C12H12AgN3O3S (space group P-1, triclinic) / r2SCAN+rVV10 / electrons per atom (filled shells, Ag 4d) 9.9 / band centre from the valence band top (filled shells, Ag 4d) -1.72 eV / electrons per atom (filled shells, C 2p) 2.8 / band centre from the valence band top (filled shells, C 2p) -5.32 eV / electrons per atom (filled shells, O 2p) 4.5 / band centre from the valence band top (filled shells, O 2p) -3.28 eV